DFT results

We ran PET-OMat-S (machine-learned potential) on MgZn2Se3 [Imm2] (+3% uniaxial strain along [001]) and found that its ΔE vs. the undeformed cell is 2.874 meV atom⁻¹ and its uniaxial normal stress (compression negative) is 1.289 GPa. We ran LDA on MgZn3O4 [Cm] (P3m1 order) and found that its energy measured from that of the Pm ordering with an unlike-pair fraction of 38% is 2.208 meV atom⁻¹.